DFT results

orthorhombic ordered Si₀.₅Ge₀.₁₂₅Sn₀.₃₇₅ (space group Pmm2, No. 25) | PET-OMAD-S (machine-learned potential) | lowest optical phonon at the zone centre (negative if imaginary) 54.89 cm⁻¹
trigonal ordered Si₀.₅Ge₀.₅ (space group P3m1, No. 156), +1.5% biaxial strain in the (0001) plane | PET-MAD-S 1.6 (machine-learned potential) | lowest optical phonon at the zone centre (negative if imaginary) 57.13 cm⁻¹
MoRh2Al (space group P4/mmm) | PET-OMAD-S (machine-learned potential) | lowest optical phonon at the zone centre (negative if imaginary) 140.5 cm⁻¹
cubic In₄Sb₃Bi (space group P4̄3m, No. 215), +3% biaxial strain in the (001) plane | MACE-MPA-0 (machine-learned potential) | lowest optical phonon at the zone centre (negative if imaginary) 39.85 cm⁻¹